Computed values

DFT-HSE06 gives Li₅MnN₄ [No. 59] a calculated band gap of 1.97 eV.
DFT-r2SCAN predicts that LiSc2NbO6 [Pmn21] has a calculated band gap of 3.90 eV.